First-principles data

PBEsol on HSE06 geometries gives Sc on Zr's site next to Sc on Zr's site in monoclinic ZrO2 in P21/c (charge -1, spin 1/2, about C1 symmetry) (remark: this charge is never the stable one) a summed spin population Σρ(O) of 1.05 electrons, a summed spin population Σρ(Sc) of -0.02 electrons and a summed spin population Σρ(Zr) of -0.03 electrons.

r2SCAN on HSE06 geometries gives zinc-site palladium in ZnO (zinc(II) oxide) (defect charge 0, total spin 1, approximate point group Cs) a summed spin population Σρ(O) of 0.63 electrons, a summed spin population Σρ(Pd) of 1.32 electrons and a summed spin population Σρ(Zn) of 0.05 electrons.